First-principles data

| Formula | Space group | System | Method | Remark | Initial-state Zn 2p binding-energy shift from the perfect crystal (one atom 2.9 Å from the defect's centre) [eV] | Initial-state Ga 2p binding-energy shift from the perfect crystal (one atom 4.1 Å from the defect's centre) [eV] | Initial-state Ga 2p binding-energy shift from the perfect crystal (one atom 4.7 Å from the defect's centre) [eV] | Initial-state Zn 2p binding-energy shift from the perfect crystal (one atom 4.7 Å from the defect's centre) [eV] |
|---|---|---|---|---|---|---|---|---|
| InGaZnO4 | #10 | Li_Zn-Sn_In complex, Ga and Zn arranged in rows, 0 charge state, 6-fold oxygen-coordinated In site, bond lengths 2.17 to 2.23 Å | r2SCAN | such values missed their lab check, which had only other elements | -0.06 | -0.25 | -0.25 | -0.22 |